First-principles data

Within r2SCAN+rVV10, monoclinic P21/c HfO2 doped with 6.25% Sn on the cation sites (εxx = εyy = +2% referred to the polar phase's (111) plane, this phase's own lowest-energy orientation, one SQS realization, Hf30Sn2O64) is found to have an average Born effective charge of Sn of 4.55 e, an average Born effective charge of Hf of 5.15 e and an average Born effective charge of O of -2.56 e.